With PBEsol+DMFT at 600 K with J = 0 eV and a fixed double counting, we obtain for Ti2MoCo4Al in P4/mmm (j: 0.0, double counting: fixed, bands: pbesol, kelvin: 600) a smaller of the magnetic-ion shares of the valence and conduction band edge states in DMFT, taken as 0 when no gap exists or a wide band sets it of 0.00 %.

With DFT-r2SCAN, we obtain for Fr2HgO2 in I4/mmm a G-modulus of 9 GPa and an elastic modulus (E) of 23 GPa.

Calculations on La2CuO4 in P21/c with r2SCAN+U yield a net magnetic moment μ of 0.00 μ_B/atom.

With AMSET (on r2SCAN's bands), we obtain for LiCdZnInTe4 in I-4 (light: lamp, lifetime: 1, gap: HSE06, bands: semilocal) a μ_e in the photovoltaic cell of 280.1 cm2/V·s and a hole drift mobility in the PV cell of 39.9 cm2/V·s.

Calculations on Y2Ir3In in R-3m with DFT-r2SCAN yield an enthalpy of formation of -0.71 eV atom⁻¹.

Calculations on CoSc2VN4 in C2/m with DFT-r2SCAN yield a volume of 11.4 Å^3/atom.

Calculations on Ta2MoFe6 in P63mc with DFT-r2SCAN yield a net magnetic moment μ of 1.58 μ_B/atom.

Calculations on the (20-21) LiCl surface in P63mc with DFT-r2SCAN yield a surface formation energy of 0.35 J/m^2.

With DFT-r2SCAN, we obtain for TiCrC2 in P63/mmc a net magnetic moment μ of 0.00 μ_B/atom.

With DFT-r2SCAN, we obtain for FePd6Ag in Fm-3m a crystal density of 11.16 g cm⁻³, an energy relative to competing phases of 58 meV atom⁻¹, a cohesive energy E_c of 4.08 eV atom⁻¹ and a total DOS at the Fermi energy of 0.82 per eV per atom.

With r2SCAN+DMFT at 600 K with a fixed double counting, we obtain for V2Ru3Si in P-3m1 (double counting: fixed, bands: r2scan, kelvin: 600) a smaller of the magnetic-ion shares of the valence and conduction band edge states in DMFT, taken as 0 when no gap exists or a wide band sets it of 0.00 %.

With DFT-r2SCAN, we obtain for YCoO3 in Cc (remark: the magnetic order is undecided) a maximum local magnetic moment of 1.69 Bohr magnetons, a saturation magnetic polarisation J_s of 0.00 T and a FM stabilisation energy against the most favourable competing order of -228 meV per magnetic atom.

With DFT-r2SCAN, we obtain for LiHf4As3 in P-31m a theoretical band gap of 0.00 eV.

Calculations on La3GdO in Pm-3m with r2SCAN+rVV10 yield a G-modulus of 28.6 GPa and an elastic modulus (E) of 72 GPa.

Calculations on NiCoIr2O6 in R3 with r2SCAN+U yield a crystal density of 9.54 g cm⁻³, an energy relative to competing phases of 133 meV atom⁻¹ and a total DOS at the Fermi energy of 0.28 per eV per atom.

With r2SCAN+U+rVV10, we obtain for Bi2Fe2O5 in P3 a volume of 13.7 Å^3/atom.